* Li3AsSSe3 (Cm): mBEEF (remark: doubtful: it includes the strain energy of another functional's geometry) total energy with respect to the Cm configuration with 50% unlike-atom pairs 0.354 meV/atom
* Te2SeSO8 (Cm), uniaxial strain ∥ [100]: -2.4%: DFT (PBEsol) atomic volume 14.7 Å³/atom
* ScNi4As2 (P42/mnm): HSE06 hybrid DFT (remark: doubtful: it includes the strain energy of another functional's geometry) formation energy per atom -0.66 eV/atom
* Ta4Pd3Pt (Fmm2): MACE-MPA-0 (machine-learned potential) formation energy per atom -0.35 eV/atom
* SbTe (Fm-3m), at the lattice parameters of AsTe: v2-sregTM density of states within about 0.2 eV of the Fermi energy 0.498 states/eV per atom, average Fermi velocity 15.41 10⁵ m/s
* Ga4Bi2SeS (I-4m2): rev-vdW-DF2 density of states within about 0.2 eV of the Fermi energy 0.322 states/eV per atom
* ScTaC2 (Pmmn), uniaxial strain ∥ [100]: -2%: r2SCAN meta-GGA density of states within about 0.2 eV of the Fermi energy 0.119 states/eV per atom, strain energy per atom 6.983 meV/atom, uniaxial tensile stress (negative in compression) -9.510 GPa
* V3Pt (Pm-3m): PBEsol+SOC density of states within about 0.2 eV of the Fermi energy 1.522 states/eV per atom
* Sc2Y2GaN5 (R-3m): DFT (PBEsol) G_Hill 99.31 GPa, Hill Young's modulus EH 254.0 GPa, elastic stiffness coefficient c11 341.7 GPa, elastic stiffness coefficient c12 133.2 GPa, elastic stiffness coefficient c13 97.90 GPa
* Ba2Mg4GaSn3 (P-4m2): r2SCAN meta-GGA theoretical band-gap energy 0.00 eV
* PbMn2F6 (P-31m): LDA+U highest spin moment of any atom 4.542 μ_B
* Bi3AlO (Pm-3m): HSE06 hybrid DFT density of states within about 0.2 eV of the Fermi energy 0.569 states/eV per atom